Calculations on the H interstitial in SbBr3 (antimony tribromide) (Pnma) with the study of a defect in DD-RSH-CAM (with r2SCAN+rVV10's lattice and size correction) yield a DD-RSH-CAM formation energy of H_i⁺ at the VBM referenced to H2 gas of -0.60 eV.